First-principles data

Formula  Space group  Method  Average DOS within approximately ±0.4 eV of the Fermi level [states/eV per atom]
cobalt indium selenide (Co₄InSe₈)  I4̄m2, no. 119  r2SCAN  0.547